Simulation summary

Calculations on AlSbO4 (I41md, #109) with DFT-HSE06 yield a theoretical Eg of 3.52 eV.

With DFT-r2SCAN, we obtain for a Ti3Co4Ga(12-38) slab (R-3m, #166) a workfunction of 3.78 eV.

Calculations on Sc2CoAl3 (P63/mmc, #194) with DFT-r2SCAN yield a density of 3.85 g/cm3, an energy above the convex hull of competing phases of -19 meV per atom, a cohesive energy of 4.46 eV atom⁻¹ and a density of states at the Fermi level of 0.23 per eV per atom.

With DFT-r2SCAN, we obtain for Fe2PdPt (P4/mmm, #123) a V/N of 13.8 Å³/atom.

Calculations on Ag2GaBO4 (Pc) with DFT-r2SCAN yield a theoretical Eg of 1.06 eV.

With DFT-r2SCAN, we obtain for Ca2As2O7 (P41212, #92) a V/N of 13.4 Å³/atom.

Calculations on the (11-1) surface of Rb5Ce2GdS8 (C2/m) with r2SCAN+rVV10 (remark: perhaps lowered by a distortion) yield a surface energy σ of 0.55 J m⁻².

With r2SCAN+rVV10, we obtain for CuNbF8 (P2/c) a V/N of 12.7 Å³/atom.